First-principles data

DFT (r2SCAN) predicts that tetragonal TiRu₄Si₃ in #141 has a mean atomic volume of 12.7 Å^3/atom.
DFT (r2SCAN) gives NbW3 in Fm-3m a bulk elastic modulus of 285 GPa.
DFT (r2SCAN) predicts that Mg2ZrAlB8 in Pm has a bulk elastic modulus of 186 GPa.
r2SCAN+rVV10 predicts that Sr7LaBi6Br2 in P4/mmm has a heat of formation of -1.29 eV per atom.